DFT results

According to TASK, near-interface O interstitial in HfO2/Ge(001) (7.2 Å into the Ge from interface 2, the lower (001) face of Ge against HfO2, bonded to 2 Ge at charge 0) (remark: one site in one model; shallow levels aren't counted) has a stable charge across the gap of Ge of 0.00 e.